{"formula": "Ba2TiVS6", "sg": "P-3m1, No. 164", "xc": "SevenNet-0 (machine-learned potential)", "volume per atom [Å³ per atom]": 23.2}
{"formula": "Ba4Zr2HfTiO12", "sg": "I4mm", "xc": "HSE", "remark": "doubtful: it includes the strain energy of another functional's geometry", "mixing enthalpy with respect to P4mm Ba2ZrTiO6 and P4mm Ba2ZrHfO6 [meV/atom]": 9.547}
{"formula": "Sr2CuO4", "sg": "I4/mmm", "xc": "LDA", "remark": "doubtful", "density of states within about 0.4 eV of the Fermi energy [states/eV per atom]": 0.408}
{"formula": "K3Ta2NbO9", "sg": "P-3m1, No. 164", "case": "neutral vacant oxygen site (Va_O) (next to 2 Ta), 30-atom host supercell", "xc": "GGA-PBE", "mean outward relaxation of the nearest neighbours around the defect [Å]": 0.190, "largest displacement magnitude among host-lattice atoms [Å]": 0.191}
{"formula": "In2AlGaO6", "sg": "R3, No. 146", "case": "neutral indium antisite on the aluminum site (In_Al), 40-atom host supercell", "xc": "HSE06@PBE", "computed largest spacing between adjacent energy levels near the Fermi level [eV]": 3.342, "computed ε(lowest unoccupied) − ε(highest occupied) [eV]": 3.342}
{"formula": "ordered Ge0.5Si0.5O2", "sg": "P2_1, No. 4", "xc": "GGA-PBEsol", "volume per atom [Å³ per atom]": 14.8}
{"formula": "B1 yttrium bismuthide", "case": "neutral yttrium self-interstitial (Y_i), Y-rich limit, 32-atom supercell", "xc": "MACE-MPA-0 (machine-learned potential)", "defect formation enthalpy ΔH_f [eV]": 2.90}
{"formula": "AlIn2Ga9Se3S9", "sg": "P31m, No. 157", "xc": "LDA", "remark": "doubtful: it includes the strain energy of another functional's geometry", "heat of formation [eV/atom]": -0.70}
{"formula": "BaHfCCl", "sg": "R3m", "xc": "GGA-PBEsol", "density of states within about 0.4 eV of the Fermi energy [states/eV per atom]": 0.348}
{"formula": "TiAl3O6", "sg": "R3, No. 146", "xc": "optB88-vdW", "net magnetic moment μ [μ_B/atom]": 0.10}
{"formula": "SnSSe", "sg": "C2/m, No. 12", "case": "nanosheet, thickness 1 layer", "xc": "HSE06@PBE", "VBM depth below vacuum [eV]": 6.61}
{"formula": "Cd2Zn2SeS3", "sg": "Fmm2", "xc": "PET-OMat-S (machine-learned potential)", "isotropic shear modulus μ (Hill approximation) [GPa]": 23.58, "isotropic Young's modulus in the Voigt–Reuss–Hill (VRH) scheme [GPa]": 62.17, "maximum phonon frequency at Γ (simulation cell) [cm-1]": 289.3, "mixing enthalpy with respect to P-4m2 CdZnS2 and P-4m2 CdZnSe2 [meV/atom]": 4.266, "Hill-averaged Poisson ratio": 0.318, "polycrystalline longitudinal sound velocity [km/s]": 4.379}
{"formula": "Cd2TiSnO6", "sg": "R3", "case": "Al substituting for Sn, 1 in 4", "xc": "GGA-PBEsol", "remark": "doubtful: the moment doesn't fit the electron count, so bands are partly filled on this k-mesh", "net μ_spin per cell [Bohr magnetons]": 0.829, "largest single-site spin moment (m_max) [Bohr magnetons]": 0.072}
{"formula": "InAlAs2", "sg": "P-3m1", "xc": "PBEsol+D3(BJ)", "computed bandgap [eV]": 0.00}
{"formula": "Ti2N2ClBr", "sg": "R3m", "case": "neutral Ti vacancy (site 2 of 2), 24-atom cell", "xc": "HSE", "computed ε(lowest unoccupied) − ε(highest occupied) [eV]": 0.342, "net μ_spin per cell [Bohr magnetons]": 4, "largest single-site spin moment (m_max) [Bohr magnetons]": 0.537}
{"formula": "BiSbSe3", "sg": "R3m, No. 160", "xc": "PBE+D3(BJ)", "volume per atom [Å³ per atom]": 27.2}